First-principles data

According to r2SCAN, HfZrSi2O8 (space group P2) has an average of the 6 shortest interatomic distances from the Si site of 1.850 Å.